compound; space group; case; functional; lowest optical phonon frequency at Γ (imaginary shown as negative) [cm^-1]
SiC; P63/mmc; -; rev-vdW-DF2; 33.68
Ga2PAs; Pmn21, no. 31; +2% biaxial strain in (001), no Poisson relaxation; MACE-MPA-0 (machine-learned potential); 75.48
NbTi3Si3Ge; Pm, no. 6; -; PET-OMAD-S (machine-learned potential); -30.07
YPtSn; F-43m, no. 216; -; DFT (PBEsol); 111.9
YScGaN3; P3m1, no. 156; -; PET-OMat-S (machine-learned potential); 76.55
SrSc2TiO6; R32, no. 155; -; MACE-MPA-0 (machine-learned potential); -319.6
GaAlAs2; P3m1, no. 156; -; DFT (PBEsol); 61.53
2H-Si; -; +4.5% isotropic strain within the (0001) plane; DFT-LDA; 90.47
Al2CTe; R3m; +1.5% shear strain between [1-100] and [0001]; DFT (PBEsol); 107.3
WMoTe4; -; nanosheet, biaxial strain ε_∥ = +2%; r2SCAN meta-GGA; 71.33
Mg2LiSc3In2; P-4m2; -; MACE-MPA-0 (machine-learned potential); 62.65
Bi2O3; P-3m1; at 4.5 GPa; PET-OMAD-S (machine-learned potential); 67.95